Calculated properties

Calculations on a dilute Al impurity in Co₃NiSi₈ [Pm3̄m] with r2SCAN yield a heat of solution of Al of -0.23 eV, a heat of solution of Al at saturation of 0.21 eV and a change of volume by one atom of Al of 3.1 Å³.